DFT results

With PBEsol on rescaled r²SCAN geometries, we obtain for Al3Pd2 (P-3m1) a bulk density of states at the Fermi energy of 0.239 states/(eV atom).
With RPBE on rescaled r²SCAN geometries, we obtain for Al3Pt2 (P-3m1) a bulk density of states at the Fermi energy of 0.181 states/(eV atom).